RPBE//rev-vdW-DF2 run on elementary step CH3CH* + * → CH2CH* + H* on Rh(100) (remark: not checked against measurements) finished: reaction energy at infinite separation of the adsorbed species = -0.08 eV